{"compound": "monoclinic VO2", "space_group": "P21/c", "method": "r2SCAN+U", "largest site-resolved magnetic moment [μ_B]": 0.78, "magnetisation μ_0M [T]": 0.00, "lowest energy among non-FM spin configurations, referenced to FM [meV per magnetic atom]": -4}